Simulation summary

| Compound | System | Functional | Mean net atomic charge (Bader) of added F with 1 Si neighbors [e] | Mean F-Si bond distance for added F coordinated to 1 Si [Å] |
|---|---|---|---|---|
| α-quartz SiO2(10-10) with 7.6 vicinal silanols per nm², after replacing 7.6 OH per nm² by F | surface area of 1.31 nm² per cell | r2SCAN+rVV10 | -0.86 | 1.568 |